Computed values

thermal ALD of Ni on Ni(111) from Ni(iPr-dad)2, then O3, doses: 10 Pa for 2 s then 100 Pa for 10 s, with 5 s purges, iPr-dad: 1,4-diisopropyl-1,4-diazabutadiene
functional: a mean-field microkinetic model on optB88-vdW//rev-vdW-DF2 (worse than guessing on published processes)
remark: this model missed its lab check; the growth of metal is probably false, as such processes give oxides; the model has no sink for the precursor's carbon, so any that stays limits growth; no sign that the precursor is stable; saturation is unsure, as dense layers rebuild the surface
maximum ALD window temperature in a 50–400 °C scan: 400 °C